When orthorhombic Sr2Ag5In5 in Pmmm, orthorhombic is calculated with r2SCAN meta-GGA, the unscreened plasma energy of free electrons is 5.53 eV, the least unscreened plasma energy over polarisations is 4.95 eV, the lowest plasmon is 10.10 eV, the plasmonic quality −ε1/ε2 at 633 nm is 0.41, the sunlight absorbed by an opaque piece is 31 % and the daylight through a 10 nm film is 26 %.
We ran r2SCAN meta-GGA on rhombohedral Ba2CuAu6Ga in R-3m, rhombohedral and found that its unscreened plasma energy of free electrons is 4.17 eV, its least unscreened plasma energy over polarisations is 3.29 eV, its lowest plasmon is 9.27 eV, its plasmonic quality −ε1/ε2 at 633 nm is 0.01, its sunlight absorbed by an opaque piece is 42 % and its daylight through a 10 nm film is 29 %.
We ran r2SCAN meta-GGA on tetragonal TiNi9Ga2 in P4/mmm, tetragonal and found that its unscreened plasma energy of free electrons is 2.83 eV, its least unscreened plasma energy over polarisations is 2.43 eV, its lowest plasmon is 15.37 eV, its plasmonic quality −ε1/ε2 at 633 nm is 0.49, its sunlight absorbed by an opaque piece is 34 % and its daylight through a 10 nm film is 17 %.
We ran r2SCAN meta-GGA on tetragonal Ir5CuGa4 in P4/mmm, tetragonal and found that its unscreened plasma energy of free electrons is 5.02 eV, its least unscreened plasma energy over polarisations is 3.90 eV, its lowest plasmon is 20.53 eV, its sunlight absorbed by an opaque piece is 44 %, its daylight through a 10 nm film is 27 % and its width of hyperbolic range is 0.00 eV.